amorphous SiO2, one CO molecule, at one cell's bottleneck, in a ring of 7 Si and 7 O atoms, centred 2.22 Å from the nearest atom of the undisturbed glass, closest contact O to O 2.55 Å / PBE0-D3(BJ) on r2SCAN+rVV10 geometries (remark: not checked against measurements; a learned potential made the glass) / percolation barrier for permeation through the glass, measured from the free gas 0.70 eV / E<sub>TS</sub> − E<sub>min</sub> for diffusion (TS: highest point of the easiest path through the glass, min: lowest-energy site) 0.97 eV
amorphous SiBCN with 8% H (modelled as Si28B24N54C8H10), reaction Si-N + H2O → Si-OH + H-N of one molecule with one Si-N bond, at the bond with the lowest transition state found / rev-vdW-DF2 on r2SCAN+rVV10 geometries (remark: barely checked against measurements; the glass is a bond-switching model; this glass's gap and easiest reactions may be those of defects; probably about 0.2 eV too low, to judge by coupled cluster on molecules; the molecule may have easier ways to react) / energy barrier relative to the most stable pre-reaction complex at the bond 0.23 eV
one Cr atom on free-standing monolayer h-BN with a single B vacancy, at 4% biaxial tension / RPBE on r2SCAN+rVV10 geometries (remark: not checked against measurements; leaving the opening costs more) / penetration barrier through the sheet from the landing site 0.73 eV
reaction 4 MoOCl3(g) + 4 CO(g) → Mo(s) + 3 MoCl4(g) + 4 CO2(g) / optB88-vdW//rev-vdW-DF2 (remark: this method missed its lab check, putting depositions too far uphill) / ΔE<sub>elec</sub> of reaction -2.42 eV / Gibbs free energy change at 200 °C for gaseous reactants and products each at 1 bar -0.67 eV / Gibbs free energy change at 300 °C for gaseous reactants and products each at 1 bar -0.36 eV / Gibbs free energy change at 400 °C for gaseous reactants and products each at 1 bar -0.06 eV
amorphous In-Ga-Zn-O (In:Ga:Zn = 10:1:1), In atom (bonded to 6 O at 2.13 to 2.29 Å), defect-free, quenched sample 1 / LAK on r2SCAN geometries (remark: such values missed their lab check, which had only other elements; a learned potential made the glass) / ¹¹⁵In quadrupolar coupling constant C_Q -217 MHz
amorphous In-Ga-Zn-O (In:Ga:Zn = 4:1:1), O atom (neighbours In at 2.10 Å (which has 5 O), Zn at 2.15 Å (4 O), In at 2.15 Å (5 O), In at 2.19 Å (6 O); 2.65 Å from the defect) at an O vacancy holding one H (charge +1; as H on metal; the missing O was bonded to 3 In and 1 Ga; nearest metals In at 2.2 Å, In at 2.3 Å, Zn at 2.8 Å, In at 2.8 Å and Ga at 3.3 Å) / LAK ΔSCF on r2SCAN geometries (remark: not checked against measurements; a learned potential made the glass; without the cell's charged background, about 0.2 eV higher per unit of positive charge) / E<sub>B</sub>(O 1s) − ⟨E<sub>B</sub>(O 1s, defect-free film)⟩ -0.11 eV
C2H2 adsorbed on Ru(10-11) / detailed balance with unit sticking on optB88-vdW//rev-vdW-DF2 (remark: the same calculation in rev-vdW-DF2 missed its lab check on binding energies) / base-10 logarithm of the desorption rate constant in s⁻¹ at 200 °C -16.7 / base-10 logarithm of the desorption rate constant in s⁻¹ at 300 °C -10.9 / base-10 logarithm of the desorption rate constant in s⁻¹ at 400 °C -6.8
amorphous oxide of In and Zn in the atomic ratio 1:2, Zn atom (bonded to 4 O; 3.69 Å from the defect) at interstitial H (charge -1; as H on metal; nearest metals Zn at 1.7 Å, Zn at 1.8 Å, In at 2.1 Å, Zn at 3.1 Å and Zn at 3.7 Å) / r²SCAN (remark: not checked against measurements; a learned potential made the glass; usually not the lowest form at this charge; without the cell's charged background, about 0.2 eV higher per unit of positive charge; with the core hole its sign may differ) / Zn 1s BE shift (initial state only) vs. mean Zn BE of the defect-free film 0.56 eV / initial-state zinc 1s core-electron binding energy minus that of the same atom without the defect -0.07 eV
adsorbed SiH<sub>2</sub>Br<sub>2</sub> on Si-terminated tetragonal WSi<sub>2</sub>(112) / RPBE//rev-vdW-DF2 (remark: the same calculation in rev-vdW-DF2 missed its lab check) / E<sub>ads</sub> (negative if bound) 0.19 eV / E<sub>f</sub> [HBr(g)/SiH<sub>4</sub>(g)/H<sub>2</sub>(g) reference] -1.19 eV
the aqueous half-reaction [Ge(OH)3(H2O)2]⁺ + 2 H⁺ + 2 e⁻ ⇌ [Ge(OH)(H2O)3]⁺ + H2O / DLPNO-CCSD(T)/CBS//B3LYP-D4 plus ωB97M-V/SMD solvation with no outer waters (remark: the same calculation in ωB97M-V/SMD missed its lab check; the method's mean absolute error on like measurements is 0.29 V) / standard reduction potential vs. SHE -0.06 V
HCN(ads) → CH(ads) + N(ads) on Al<sub>3</sub>Sc(111) with mixed Al/Sc termination / RPBE//rev-vdW-DF2 / forward activation barrier from the adsorbed reactant 0.72 eV / transition-state energy relative to the gas-phase reactant -0.18 eV
isolated Li⁰–Ne⁰ atom pair, lowest electronic state found, relative to the separate atoms / scalar-relativistic Hartree-Fock (remark: not checked against measurements) / E<sub>int</sub> at R = 2 Å 0.273 eV / E<sub>int</sub> at R = 2.2 Å 0.220 eV / E<sub>int</sub> at R = 2.4 Å 0.180 eV / E<sub>int</sub> at R = 2.6 Å 0.144 eV / E<sub>int</sub> at R = 2.8 Å 0.112 eV
freestanding ZrO<sub>2</sub> membrane with (111) faces and 5 cation layers, derived from the polar oIII polymorph (Pca2_1), polar axis c, with 1 × (O replaced by 2 F) on each face per 46 Å² cell / r2SCAN+rVV10 (remark: not checked against measurements; it may have no barrier to the lower form; only metastable) / average nearest-neighbour bond length in cation plane 1 starting from the polarisation's positive face 2.111 Å / average nearest-neighbour bond length in cation plane 2 starting from the polarisation's positive face 2.139 Å / average nearest-neighbour bond length in cation plane 3 starting from the polarisation's positive face 2.134 Å / average nearest-neighbour bond length in cation plane 4 starting from the polarisation's positive face 2.132 Å / average nearest-neighbour bond length in cation plane 5 starting from the polarisation's positive face 2.104 Å
amorphous oxide of In and Ga in the atomic ratio 2:1, H atom (of a hydroxyl; nearest O at 0.994 and 1.78 Å; its O has Ga at 1.95 Å (which has 5 O), Ga at 2.03 Å (6 O), In at 2.32 Å (5 O)) at interstitial H (charge +1; as a hydroxyl; nearest metals Ga at 2.5 Å, Ga at 2.6 Å, Ga at 2.6 Å, In at 2.8 Å and In at 2.9 Å) / r²SCAN (remark: such values missed their lab check, which had only other elements; a learned potential made the glass) / ²H QCC (C_Q) 0.206 MHz / electric field gradient asymmetry parameter 0.04
Si(100)-2×1 surface saturated with H–Si–Si–OH dimers, all oriented the same way within a row, Ta atom (bonded to 5 Cl, and to O of the surface) of intact adsorbed TaCl5, coverage 0.85 per nm² / PBEsol ΔSCF on r2SCAN+rVV10 geometries (remark: not checked against measurements; less sure, as electrons probably drifted into a level that the hole pulls down; less sure for a transition metal in a compound) / E<sub>B</sub>(Ta 4f7/2) − E<sub>B</sub>(Ta 4f7/2 of Ta bonded to 5 Cl in gas-phase TaCl<sub>5</sub>) -2.75 eV
the reaction AlH(CH3)2* + CuCl* → AlH(CH3)2Cl* + Cu* on Al-terminated θ-CuAl2(001) / harmonic transition-state theory on rev-vdW-DF2 (remark: this method missed its lab check on barriers; an adsorbate has partly split; the surface itself rearranges; no saddle, as the path falls straight to the products) / log10 k<sub>b</sub> (s⁻¹ per site, unit coverages) at 300 °C 8.2
a-Al<sub>2</sub>O<sub>3</sub> with an OH site density of 7.2 sites/nm², tetrakis(dimethylamido)hafnium adsorbed on a full inhibitor layer of ethanol (bound by EtOH + OH* → C2H5O* + H2O; 5.4 per nm²), 1.11 nm² cell, gas at 10 Pa / transition-state theory on optB88-vdW//r2SCAN+rVV10 (remark: not checked against measurements; one patch of a glass that a learned potential made; the slab has a lower form; with estimated vibrations) / common logarithm of the fraction of sites occupied by the intact molecule at equilibrium at 250 °C, disregarding reactions -5.9
baddeleyite-type HfO<sub>2</sub>, Al–vacancy complex (Al<sub>Hf</sub>–Vac<sub>O</sub>), charge +2, spin 1/2, on the O site with 3 Hf at a mean 2.08 Å, about C1 symmetry, nucleus: O with 3 Hf at 2.06 to 2.15 Å, 2.73 Å from the atom with the most spin / HSE / ¹⁷O A<sub>iso</sub> -6.69 MHz / oxygen-17 anisotropic hyperfine constant b, defined by A∥ = a + 2b -4.04 MHz / ¹⁷O C<sub>Q</sub> -0.82 MHz / asymmetry parameter η 0.43 / spin-up minus spin-down electron count in the atom's Voronoi cell 0.021 electrons / s contribution to the site's PAW-sphere spin magnetisation 0.001 electrons
the gas-phase reaction Si(OCH3)3(CH2CH2CH3) + SiH3NHSiH3 → Si(OCH3)2(N(SiH3)2)(CH2CH2CH3) + CH3OH, second reactant: a molecular model of an imide bridge; surface modeled: silicon nitride / ωB97X-D3(BJ) / distance between the Si and O atoms of the reacting bond in the first reactant 1.64 Å / Mayer bond order of the first reactant's reacting silicon–oxygen bond 1.21 / Si Hirshfeld charge (first reactant) 0.51 e / d(H–N) of the reacting bond in the second reactant 1.01 Å / Mayer bond index for the H-N bond that reacts in the second reactant 0.91
free-standing monolayer GaTe / dielectric-dependent range-separated hybrid r2SCAN (remark: such values missed their lab check) / valence band maximum vs. vacuum -6.09 eV
amorphous WO3 with 4.1 OH per nm² (a model of tungsten's native oxide), tricarbonyl(trimethylenemethane)ruthenium adsorbed, 1.46 nm² cell, gas at 10 Pa / transition-state theory on rev-vdW-DF2//r2SCAN+rVV10 (remark: not checked against measurements; one patch of a glass that a learned potential made) / common logarithm of the fraction of sites occupied by the intact molecule at equilibrium at 250 °C, disregarding reactions -8.4
interstitial O in a stack of amorphous HfO2 and amorphous SiO2 between TiN(001) electrodes with 1.7 more O per nm², 2.0 Å from the electrode's outer plane at interface 1 (with the amorphous HfO2), 8.6×10¹³ per cm² / LAK (remark: one site in one model; the defect moves or rebonds away from this site; includes a wider rearrangement of the stack; only its sign was checked against measurements) / Δφ<sub>bn</sub> (positive if EWF rises) 0.39 eV
bare TiN(100), O atom (bonded to Ru, and to Ti of the surface; one of 4 alike) of intact adsorbed RuO4, coverage 0.86 per nm² / PBEsol ΔSCF on r2SCAN+rVV10 geometries (remark: its lab check passed, but had no case like this; partly dissociated, with a bond stretched by over 18%) / O 1s core-level binding energy relative to E<sub>F</sub> (calibrated against one experimental peak) 529.54 eV
substitutional Cl at the O site in a-InGaZnO with In:Ga:Zn = 3:1:1, mean over sites / DD-PBE0 (remark: a learned potential made the glass; not checked against measurements; some sites trap no further electrons; some of its traps are shallow in r2SCAN, and may ionise in a larger cell) / E<sub>CBM</sub> - E(1-/1+) -0.69 eV